Simulation summary

## Nb4TiC5 (R-3m)
PET-OMat-S (machine-learned potential) results
remark: without LO-TO splitting
highest zone-center phonon: 628 cm-1

## tetragonal Hf2PdAs4 (P-4m2, tetragonal)
hybrid DFT (HSE06) results
density of states within about 0.2 eV of the Fermi level: 0.256 states/eV per atom

## Ti2WMoCo8 (P3m1)
SevenNet-l3i5 (machine-learned potential) results
formation energy: -0.23 eV/atom

## IrNiPd4 (Amm2), +1.5% biaxial strain in the (001) plane
DFT (PBEsol) results
volume: 14.1 Å³/atom